With r²SCAN on HSE06 geometries, we obtain for Ti on Si's site next to a vacancy of N in β-Si3N4 (space group P63/m) (charge 0, spin 1/2, on the N site with 3 Si at a mean 1.73 Å, about Cs symmetry, nucleus: Si with 4 N at 1.70 to 1.75 Å, 2.96 Å from the atom with the most spin, mean of 2 alike) (remark: the isotropic part lacks core polarization) a Fermi-contact hyperfine coupling a for silicon-29 of -14.9 MHz and a b(²⁹Si) (A∥ = a + 2b) of -0.81 MHz.
With HSE06 on r²SCAN+rVV10 geometries, we obtain for antipolar orthorhombic Pbca ZrO2 with a scandium cation fraction of 6.25% and a compensating oxygen-vacancy concentration of 1.56% of O sites (Zr30Sc2O63 SQS supercell, one configuration, matched to the polar phase's (111) plane at +3% biaxial strain, own lowest-energy orientation) (remark: not checked against measurements) a calculated electronic band gap (counting any defect levels) of 5.18 eV.